First-principles data

Compound; System; Method; Remark; Result
iPr-dad adsorbed on Ni/Si-terminated NiSi(010) (axes b < a < c); iPr-dad: 1,4-diisopropyl-1,4-diazabutadiene; rev-vdW-DF2; -; "shortest bond from adsorbate N to surface Si 1.84 Å; shortest bond from adsorbate N to surface Ni 2.16 Å; shortest bond from adsorbate C to surface Si 1.97 Å; longest C-C bond length within the adsorbate 1.53 Å; longest C-N bond length within the adsorbate 1.51 Å"
atomic N adsorbed on Si-terminated NbSi₂(10-12) precovered with 5.9 N per nm²; 1.53 nm² cell; rev-vdW-DF2; "the surface itself rearranges; the layer rearranges into a lower form than its reference"; "shortest bond from adsorbate N to surface Si 1.70 Å; shortest bond from adsorbate N to surface Nb 2.24 Å"